Simulation summary

| crystal | case | theory | remark | result |
|---|---|---|---|---|
| 4H-silicon carbide | Cl–Ti complex (Cl_C–Ti_Si), 4H polytype, charge -1, spin 1, on the quasi-cubic site of C and the quasi-cubic site of Si, about Cs symmetry, nucleus: C with 4 Si at 1.87 to 1.89 Å, 4.04 Å from the atom with the most spin, mean of 2 alike | hybrid DFT (HSE06) | - | isotropic ¹³C hyperfine coupling constant 7.63 MHz; axial component b of the carbon-13 hyperfine tensor (A∥ = a + 2b) 0.45 MHz; spin-up minus spin-down electron count in the atom's Voronoi cell 0.009 electrons; spin-up minus spin-down s occupation in the atom's PAW sphere 0.002 electrons; spin-up minus spin-down p occupation in the atom's PAW sphere 0.004 electrons |
| cubic diamond (carbon) | O–Sn complex (O_C–Sn_C), charge +1, spin 1/2, about Cs symmetry, nucleus: C with 4 C at 1.51 to 1.56 Å, 1.51 Å from the atom with the most spin | r2SCAN on HSE06 geometries | in a test radical the isotropic part was over 25% off the all-electron value | isotropic ¹³C hyperfine coupling constant -19.2 MHz; axial component b of the carbon-13 hyperfine tensor (A∥ = a + 2b) -0.64 MHz |